First-principles data

Calculations on an Al dopant on a Si site (site 1 of 3) in Ge$_{5}$Si$_{3}$ (space group R3m, No. 160) (1 in 12) with DFT (PBEsol) yield a substitutional energy of 0.45 eV. Calculations on Ti substituting for V in VInB2O6 (space group R-3) (1 in 4) with DFT (PBE) yield a substitutional energy of -1.56 eV.